r2SCAN meta-GGA gives a neutral vacant magnesium site (14-fold site) in tetragonal Mg3Pd4Al (I4/mmm, no. 139) (32-atom simulation cell) an average outward displacement of the defect's nearest neighbors of -0.044 Å and a maximum displacement of a host atom from its unrelaxed position of 0.116 Å.